Compound	Space group	System	Method	Remark	Total (electronic + ionic) dielectric constant
Fr2Ga2As2O	C2/m	-	r2SCAN+D3(BJ)	doubtful	11.6
ordered BeCd0.5Zn0.5Te2	I-4	-	PBEsol	-	10.5
ordered Cd0.4Zn0.6S0.2Se0.8	R3m	-	PBEsol	doubtful	10.7
NaLi2BrI2	I4/mmm	at 2 GPa	r2SCAN+D3(BJ)	-	10.2